When Mg2NiRh in Fm-3m is calculated with r2SCAN meta-GGA, the imaginary part of the dielectric constant due to interband transitions at 0.5 eV is 21, the imaginary part of the dielectric constant due to interband transitions at 0.75 eV is 28, the imaginary part of the dielectric constant due to interband transitions at 1 eV is 32, the imaginary part of the dielectric constant due to interband transitions at 1.25 eV is 29, the imaginary part of the dielectric constant due to interband transitions at 1.5 eV is 24 and the imaginary part of the dielectric constant due to interband transitions at 2 eV is 15.
We ran r2SCAN meta-GGA on orthorhombic AmAl3SrO7 in Cmm2 and found that its energy above the hull (EAH) is 13 meV atom⁻¹, its cohesive energy of the solid is 6.20 eV per atom, its density is 5.44 g/cm3 and its formation enthalpy with spin-orbit coupling is -3.317 eV per atom.